DFT results

Calculations on an F atom (bonded to Zr of the surface) of reacted HF (split into F (on Zr) and H (on O)) on bare monoclinic ZrO2(-111) (coverage 0.75 per nm²) with PBEsol ΔSCF on r2SCAN+rVV10 geometries (remark: not checked against measurements; other products may be lower) yield a core-level F 1s binding-energy shift (relative to F bonded to H in gaseous HF) of -5.28 eV.

Calculations on an F atom (bonded to C; one of 6 alike) of intact adsorbed hexafluoroacetylacetone (enol) on fluorinated monoclinic HfO2(-111), with 18.3 F per nm² (coverage 0.76 per nm²) with HSE06 ΔSCF on r2SCAN+rVV10 geometries (remark: not checked against measurements; the surface is metastable, as it has a lower form; a bond of the surface opens) yield a core-level F 1s binding-energy shift (relative to F bonded to C in gaseous Hhfac, 1.34 Å from its heavy neighbour) of -0.11 eV.

Calculations on an F atom (bonded to Al of the surface) of intact adsorbed ClF3 on Al2O3 (amorphous, 7.2 surface F per nm²) (at a coverage of 0.90/nm²) with PBEsol ΔSCF on r2SCAN+rVV10 geometries (remark: not checked against measurements; one small patch, and a learned potential made the glass; the surface is metastable, as it has a lower form; partly dissociated, with a bond stretched by over 18%; a bond of the surface opens) yield a core-level F 1s binding-energy shift (relative to F bonded to Cl in gaseous ClF3, 1.71 Å from its heavy neighbour) of -0.49 eV.

Calculations on an F atom (bonded to C; one of 6 alike) of intact adsorbed hexafluoroacetylacetone (enol) on clean (111) surface of rhodium (at a coverage of 1.01/nm²) with PBEsol ΔSCF on r2SCAN+rVV10 geometries (remark: not checked against measurements) yield a core-level F 1s binding-energy shift (relative to F bonded to C in gaseous Hhfac, 1.32 Å from its heavy neighbour, after adding the adsorbate-free surface's work function) of -2.21 eV.

Calculations on an F atom (in F3S; bonded to S; F-S 1.63 Å) of reacted SF6 (split into F3S (on O) and 3 × F (on Mo)) on Mo(110) surface with a 1/2 ML (2×1) oxygen overlayer in threefold sites (at a coverage of 0.89/nm²) with RPBE ΔSCF on r2SCAN+rVV10 geometries (remark: not checked against measurements; other products may be lower) yield a core-level F 1s binding-energy shift (relative to F bonded to S in gaseous SF6, after adding the adsorbate-free surface's work function) of -3.47 eV.

Calculations on an F atom (bonded to Ta; F-Ta 1.84 Å) of intact adsorbed TaF5 on clean (111) surface of copper (at a coverage of 1.14/nm²) with PBEsol ΔSCF on r2SCAN+rVV10 geometries (remark: not checked against measurements; a charge-transfer final state, so the main line may lie higher) yield a core-level F 1s binding-energy shift (relative to F bonded to Ta in gaseous TaF5, 1.84 Å from its heavy neighbour, after adding the adsorbate-free surface's work function) of -2.91 eV.

Calculations on an F atom (bonded to Si of the surface; one of 2 alike) of reacted XeF2 (split into Xe (with no bond to the surface) and 2 × F (on Si)) on Si(100)-(2×1), with one H on each dimer atom (coverage 0.85 per nm²) with r2SCAN ΔSCF on r2SCAN+rVV10 geometries (remark: not checked against measurements; other products may be lower) yield a core-level F 1s binding-energy shift (relative to F bonded to Xe in gaseous XeF2) of -1.08 eV, an initial-state part of the F 1s shift (relative to F bonded to Xe in gaseous XeF2) of 0.16 eV and a final-state (screening) part of the F 1s shift (relative to F bonded to Xe in gaseous XeF2) of -1.24 eV.

With HSE06 ΔSCF on r2SCAN+rVV10 geometries, we obtain for an F atom (in F2N; bonded to N; one of 2 alike) of reacted NF3 (split into CH3F2N (with CH3 from the slab, with no bond to the surface) and F (on Si)) on amorphous SiO2 with 4.1 Si-CH3 groups/nm² (at a coverage of 0.69/nm²) (remark: not checked against measurements; one small patch, and a learned potential made the glass; other products may be lower) a core-level F 1s binding-energy shift (relative to F bonded to N in gaseous NF3) of -2.36 eV.

Calculations on an F atom (in F5Mo; bonded to Mo, and to Al of the surface; one of 4 alike) of the adsorbed product of the step MoF6 → MoF5* + F* on clean (111) surface of aluminum (at a coverage of 0.91/nm²) with RPBE ΔSCF on r2SCAN+rVV10 geometries (remark: not checked against measurements; the product may have lower forms) yield a core-level F 1s binding-energy shift (relative to F bonded to Mo in gaseous MoF6, after adding the adsorbate-free surface's work function) of -3.69 eV.

Calculations on an F atom (bonded to 2 Ti of the surface) of reacted F2 (split into 2 × F (on Ti)) on TiO2(101) (anatase, clean surface) (at a coverage of 0.86/nm²) with PBEsol ΔSCF on r2SCAN+rVV10 geometries (remark: not checked against measurements; other products may be lower) yield a core-level F 1s binding-energy shift (relative to F bonded to F in gaseous F2) of -6.67 eV.

Calculations on an F atom (bonded to Ti of the surface; one of 2 alike) of reacted SF6 (split into F4S (with no bond to the surface) and 2 × F (on Ti)) on TiN(111), with a full layer of O in the places of the next N, and H on one O in three (coverage 1.08 per nm²) with PBEsol ΔSCF on r2SCAN+rVV10 geometries (remark: not checked against measurements; an idealized termination; other products may be lower) yield a core-level F 1s binding-energy shift (relative to F bonded to S in gaseous SF6, after adding the adsorbate-free surface's work function) of -6.55 eV.

With r2SCAN ΔSCF, we obtain for a N-for-O substitution neighboring a F-for-O substitution in rutile SnO2 (charge 0, atom: F with 3 Sn at 2.11 to 2.27 Å and 1 N at 2.68 Å, part of the defect) (remark: such values missed their lab check, which had only other elements) a core-level F 1s binding-energy shift (relative to F on O's site at charge +1) of -0.71 eV, an initial-state part of the F 1s shift (relative to F on O's site at charge +1) of -0.71 eV and a final-state (screening) part of the F 1s shift (relative to F on O's site at charge +1) of 0.00 eV.

Calculations on an F atom (in BF2; bonded to B; one of 2 alike) of reacted BF3 (split into BF2 (on Co) and F (on Si)) on clean Si-Co-Si trilayer-terminated CoSi2(111) (at a coverage of 0.91/nm²) with RPBE ΔSCF on r2SCAN+rVV10 geometries (remark: not checked against measurements; other products may be lower) yield a core-level F 1s binding-energy shift (relative to F bonded to B in gaseous BF3, after adding the adsorbate-free surface's work function) of -4.13 eV.

Calculations on a F interstitial defect neighboring a Cl-for-C substitution in 4H-SiC (4H polytype, charge +2, on the C site with 4 Si at 1.89 Å, atom: F with 3 Si at 1.82 to 2.16 Å, 1 Cl at 2.25 Å and 4 C at 2.31 to 2.35 Å, part of the defect) with PBEsol ΔSCF on r2SCAN geometries (remark: such values missed their lab check, which had only other elements) yield a core-level F 1s binding-energy shift (relative to F on C's site at charge +1) of -0.77 eV.

With RPBE ΔSCF on r2SCAN+rVV10 geometries, we obtain for an F atom (in C4F5; bonded to C; F-C 1.31 Å) of reacted hexafluorobutadiene (split into F (on Ru) and C4F5 (on O and Ru)) on O-precovered Ru(0001) (0.25 ML, hcp sites, 2×2) (at a coverage of 0.99/nm²) (remark: not checked against measurements; other products may be lower) a core-level F 1s binding-energy shift (relative to F bonded to C in gaseous C4F6, 1.31 Å from its heavy neighbour, after adding the adsorbate-free surface's work function) of -2.87 eV.

With HSE06 ΔSCF on r2SCAN geometries, we obtain for a N-for-O substitution neighboring a F-for-O substitution in beta-Ga2O3 (charge 0, on the O site with 3 Ga at 1.84 to 1.94 Å and the O site with 4 Ga at 1.87 to 2.07 Å, atom: F with 3 Ga at 1.88 to 2.25 Å, part of the defect) (remark: such values missed their lab check, which had only other elements) a core-level F 1s binding-energy shift (relative to F on O's site at charge +1) of -0.72 eV.

Calculations on an F atom (bonded to Mo, and to Al of the surface; F-Mo 2.08 Å, F-surface Al 1.82 Å; one of 2 alike) of intact adsorbed MoF6 on clean NiAl(110) (at a coverage of 1.08/nm²) with r2SCAN ΔSCF on r2SCAN+rVV10 geometries (remark: not checked against measurements; partly dissociated, with a bond stretched by over 18%) yield a core-level F 1s binding-energy shift (relative to F bonded to Mo in gaseous MoF6, after adding the adsorbate-free surface's work function) of -3.42 eV, an initial-state part of the F 1s shift (relative to F bonded to Mo in gaseous MoF6, after adding the adsorbate-free surface's work function) of -1.20 eV and a final-state (screening) part of the F 1s shift (relative to F bonded to Mo in gaseous MoF6, after adding the adsorbate-free surface's work function) of -2.22 eV.

With PBEsol ΔSCF on r2SCAN+rVV10 geometries, we obtain for an F atom (bonded to B, and to Ga of the surface) of intact adsorbed BF3 on amorphous InGaZnO4 with 6.9 OH groups/nm² (at a coverage of 0.86/nm²) (remark: not checked against measurements; one small patch, and a learned potential made the glass; the surface is metastable, as it has a lower form; partly dissociated, with a bond stretched by over 18%; a bond of the surface opens) a core-level F 1s binding-energy shift (relative to F bonded to B in gaseous BF3) of -3.88 eV.

With r2SCAN ΔSCF on r2SCAN+rVV10 geometries, we obtain for an F atom (bonded to Mo, and to Si of the surface) of intact adsorbed MoF6 on bare C54-TiSi2(001) (coverage 0.64 per nm²) (remark: not checked against measurements; the thin slab distorts; the surface is metastable, as it has a lower form; partly dissociated, with a bond stretched by over 18%; at best metastable, as a reacted form is lower; a bond of the surface opens) a core-level F 1s binding-energy shift (relative to F bonded to Mo in gaseous MoF6, after adding the adsorbate-free surface's work function) of -4.29 eV, an initial-state part of the F 1s shift (relative to F bonded to Mo in gaseous MoF6, after adding the adsorbate-free surface's work function) of -1.99 eV and a final-state (screening) part of the F 1s shift (relative to F bonded to Mo in gaseous MoF6, after adding the adsorbate-free surface's work function) of -2.30 eV.

Calculations on an F atom (bonded to Mo, and to Ru of the surface) of intact adsorbed MoF6 on bare RuAl(110) (coverage 1.00 per nm²) with RPBE ΔSCF on r2SCAN+rVV10 geometries (remark: not checked against measurements; partly dissociated, with a bond stretched by over 18%; at best metastable, as a reacted form is lower) yield a core-level F 1s binding-energy shift (relative to F bonded to Mo in gaseous MoF6, after adding the adsorbate-free surface's work function) of -4.04 eV.

With r2SCAN ΔSCF on r2SCAN+rVV10 geometries, we obtain for an F atom (in F5Mo; bonded to Mo) of the adsorbed product of the step MoF6 → MoF5* + F* on bare W(110) (coverage 0.88 per nm²) (remark: not checked against measurements; the product may have lower forms) a core-level F 1s binding-energy shift (relative to F bonded to Mo in gaseous MoF6, after adding the adsorbate-free surface's work function) of -5.65 eV, an initial-state part of the F 1s shift (relative to F bonded to Mo in gaseous MoF6, after adding the adsorbate-free surface's work function) of -3.26 eV and a final-state (screening) part of the F 1s shift (relative to F bonded to Mo in gaseous MoF6, after adding the adsorbate-free surface's work function) of -2.39 eV.

With HSE06 ΔSCF on r2SCAN+rVV10 geometries, we obtain for an F atom (no bond to the surface; accepting 4 H bonds from N) of reacted XeF2 (split into Xe (with no bond to the surface), F (with no bond to the surface) and F (on Si)) on (0001) surface of β-Si3N4 with NH2 and NH coverages of 6.0 and 6.0 nm⁻² (at a coverage of 0.67/nm²) (remark: not checked against measurements; other products may be lower) a core-level F 1s binding-energy shift (relative to F bonded to Xe in gaseous XeF2) of -6.02 eV.

Calculations on an F atom (in C4F6; bonded to C; F-C 1.34 Å; one of 3 alike) of reacted hexafluorobutadiene (inserted into a surface Ge-Si bond) on Si0.5Ge0.5(100)-(2×1) with the dangling bond of every dimer atom saturated by one H (at a coverage of 0.82/nm²) with HSE06 ΔSCF on r2SCAN+rVV10 geometries (remark: not checked against measurements; one random arrangement of the alloy; other products may be lower) yield a core-level F 1s binding-energy shift (relative to F bonded to C in gaseous C4F6, 1.35 Å from its heavy neighbour) of -1.79 eV.

Calculations on a F interstitial defect neighboring a Sn-for-In substitution in bixbyite In2O3 (#206) (charge 0, on the In site with 6 O at 2.18 Å, atom: F with 4 In at 2.20 to 2.52 Å and 6 O at 2.44 to 2.61 Å, part of the defect) with HSE06 ΔSCF on r2SCAN geometries (remark: such values missed their lab check, which had only other elements) yield a core-level F 1s binding-energy shift (relative to F on O's site at charge +1) of -1.83 eV.